SevenNet-l3i5 (machine-learned potential) run on monoclinic ordered Cd0.25Zn0.75O (No. 8) (remark: without LO-TO splitting) finished: top optical phonon = 508 cm⁻¹